With PBEsol, we obtain for the band of the Hf-N stretch of N bonded to two C and Hf (mixed with the torsion of CH3 bonded to N; one mode per cell) at the reacting site after the step N-H* + HfCp(NMe2)3 → N-Hf(C5H5)(NMe2)2* + HNMe2 on β-Si3N4(0001) with 6.0 NH2 and 6.0 NH per nm² (1.5 nm² cell) (remark: the product may have lower forms) a mean bond distance of the stretching bonds of 2.076 Å.

Calculations on the band of the antisymmetric C-F stretch of CF bonded to C and two F (mixed with the skeletal bend at C bonded to C and three F; the higher in wavenumber of 2 such; one mode per cell) at the reacting site after the step OH* + CF3COOH → O2CCF3* + H2O on hydroxylated monoclinic HfO2(-111) slab carrying 2.3 bridging and 2.3 terminal OH groups per square nanometer (in-plane cell area of 1.3 nm²) with PBEsol (remark: the product may have lower forms) yield a mean bond distance of the stretching bonds of 1.335 Å.

With PBEsol, we obtain for the band of the Si-O stretch of OH bonded to Si (mixed with the motion of the slab's own bonds; the lower in wavenumber of 2 such; one mode per cell) at the reacting site after the step O-H* + SiMe3(NMe2) → O-SiMe2(NMe2)* + CH4 on amorphous SiO2 with 4.1 OH per nm² (1.5 nm² cell) (remark: one small patch, and a learned potential made the glass; the product may have lower forms) a mean bond distance of the stretching bonds of 1.634 Å.

Calculations on the band of the Al-N stretch of NH2 bonded to Al (mixed with the motion of the slab's own bonds; one mode per cell) at the reacting site after the step N-H* + Hf(NEtMe)4 → N-Hf(NEtMe)3* + HNEtMe on (NH2 + H)/AlN(10-10) at full coverage (one NH2 atop each surface Al, one H atop each surface N) (in-plane cell area of 0.9 nm²) with r2SCAN+rVV10 (remark: the product may have lower forms) yield a mean bond distance of the stretching bonds of 1.825 Å.

With PBEsol, we obtain for the band of the Ge-H stretch of GeH bonded to Ge and two Si (one mode per cell) at the reacting site after the step AsH3(g) → AsH2* + H* (at the two atoms of one dimer (bare Ge and bare Ge)) on otherwise H-covered Si(001)-2×1 (2.4 nm² cell) (remark: the product may have lower forms) a mean bond distance of the stretching bonds of 1.547 Å.

With r2SCAN+rVV10, we obtain for the band of the antisymmetric Mo-O stretch of O bonded to two Al and Mo (mixed with the bend of OH bonded to two Al; skeletal bend at Al bonded to six O; one mode per cell) at the reacting site after the step O-H* + O-MoF5* → (O)2MoF4* + HF (earlier: MoF6 binds at O-H and loses F as HF) on hydroxylated α-Al2O3(0001) (15.3 bridging OH/nm²) (in-plane cell area of 1.4 nm²) (remark: the product may have lower forms) a mean bond distance of the stretching bonds of 1.849 Å and a bond-parallel Cartesian force constant k_∥ between the two bonded atoms of 18.1 eV/Å².

With r2SCAN+rVV10, we obtain for the band of the B-Cl stretch of Cl bonded to B and Ru (mixed with the Ru-B stretch of B bonded to two Cl and three Ru; one mode per cell) at the reacting site after the step BCl3 → BCl2* + Cl* on bare Ru(0001) (1.0 nm² cell) (remark: the product may have lower forms) a mean bond distance of the stretching bonds of 1.885 Å, a bond-parallel Cartesian force constant k_∥ between the two bonded atoms of 6.2 eV/Å² and a proportion of the band due to the named motion of 47 %.

Calculations on the band of the Ge-H stretch of GeH bonded to three Ge (one mode per cell) at the reacting site before the step O-H* + Hf(NMe2)4 → O-Hf(NMe2)3* + HNMe2 on Ge(100)-(2×1) surface made up of H–Ge–Ge–OH dimers with all OH groups on one side of the row (in-plane cell area of 1.3 nm²) with rev-vdW-DF2 yield a mean bond distance of the stretching bonds of 1.555 Å.